1. tetragonal FePd₂Ni intermetallic (space group I4/mmm, #139): DFT (PBEsol) atomic volume 12.9 Å³/atom
2. trigonal MgZn₅S₃Te₃ (space group P3m1, #156), +0.75% axial strain in the [112̄0] direction: PET-OMAD-S+D3(BJ) (machine-learned potential) atomic volume 23.3 Å³/atom